Calculated properties

Task: estimate the RPBE result for a (11-20) slab of RhCo (No. 187) (4.0 Å thick film).
Answer: work function 4.26 eV

Task: estimate the rev-vdW-DF2 result for a (110) slab of WGeSi (No. 107) (6.9 Å thick film).
Answer: work function 4.64 eV

Q: What does WC give for a (001) slab of ZrNi4As2 (No. 136) (7.4 Å thick film)?
A: The work function is 4.42 eV.

Q: What does PBEsol give for a (0001)-cut slab of RhPd2 (~14 Å slab cut parallel to the {111} planes of the cubic parent structure)?
A: The work function is 5.21 eV.

Q: What does PBE give for a (110) slab of ScVGe4 (No. 22) (8.8 Å thick film)?
A: The work function is 4.05 eV.

Q: What does PBE give for a (010) slab of CoNiGeSi (No. 11) (4.9 Å thick film)?
A: The work function is 4.69 eV.

Task: estimate the PBE result for a (001) slab of Co2GeSi (No. 4) (9.0 Å thick film).
Answer: work function 4.42 eV

Task: estimate the PBE result for a (100) slab of cohenite (triiron carbide) (7.5 Å thick film).
Answer: work function 4.13 eV